Computed values

Compound  Space group  experimental value  Theory  Result
CaFe2O12Si4  C2, No. 5  -  r2SCAN+U  ρ_calc 3.51 g/cm^3; E_compound − E_competing phases 21 meV/atom
Bi5LaO9  Cm, No. 8  -  r2SCAN+rVV10  ρ_calc 8.89 g/cm^3; E_compound − E_competing phases 73 meV/atom; E_coh 4.54 eV/atom
As2CaZn2  P-3m1, No. 164  density = 5.06 g/cm³ (CaAl2Si2 type, X-ray density, X-ray diffraction)  r2SCAN+rVV10  ρ_calc 5.19 g/cm^3; E_compound − E_competing phases -95 meV/atom; E_coh 3.14 eV/atom
fcc iron  -  density = 7.65 g/cm³ (γ, fcc, high-temperature phase), cohesive energy = 95.2 kcal/mol (γ, standard sublimation enthalpy)  r2SCAN meta-GGA  ρ_calc 7.64 g/cm^3; E_compound − E_competing phases 102 meV/atom; E_coh 4.56 eV/atom; density of states at the Fermi level 0.76 per eV per atom